DFT results

NbP4O12 in #15, T/K = 300 by r²SCAN → median group velocity of heat-carrying phonons along the direction of highest thermal conductivity 3.6 km s⁻¹, median lifetime of heat-carrying phonons along the direction of highest thermal conductivity 6.3 ps